DFT results

Rh3ZnB (#194) by DFT-r2SCAN → elastic constant C11 300 GPa, elastic constant C12 193 GPa, elastic constant C13 166 GPa, elastic constant C33 228 GPa, elastic constant C44 31.0 GPa
Ga6Cr4Se15 (#8) by DFT-r2SCAN → elastic constant C44 19.8 GPa, elastic constant C55 22.4 GPa, elastic constant C66 24.7 GPa, elastic constant C15 -1.2 GPa, elastic constant C25 6.7 GPa, elastic constant C35 1.3 GPa
Zn2Fe7O12 (#141) by r²SCAN+U → elastic constant C11 291 GPa, elastic constant C12 104 GPa, elastic constant C13 148 GPa, elastic constant C33 259 GPa, elastic constant C44 92.1 GPa, elastic constant C66 43.6 GPa
CoCrF6 (#2) by r²SCAN+U → elastic constant C24 30.1 GPa, elastic constant C25 0.5 GPa, elastic constant C26 -5.0 GPa, elastic constant C34 -2.2 GPa, elastic constant C35 1.6 GPa, elastic constant C36 -2.5 GPa